Simulation summary

crystal; case; method; remark; length of the new H-Si bond in the product [Å]
otherwise clean Si0.5Ge0.5(001)-2×1, strained to the lattice of Si (−2.0%); "reaction SiH2* → SiH* + H* (decomposition of an adsorbed fragment; the group's H moves to a surface Si atom that is two bonds from its site) bridging the two atoms of one dimer (Si and Si), 2.36 nm² cell"; r2SCAN+rVV10; one random arrangement of the alloy; 1.49